First-principles data

## Si, Ti$_\text{i}$, charge +1, spin 3/2, about Td symmetry, nucleus: Si with 4 Si at 2.35 to 2.36 Å, 5.95 Å from the atom with the most spin, mean of 12 alike
PBEsol on HSE06 geometries results
atomic spin population (Voronoi partitioning): 0.008 electrons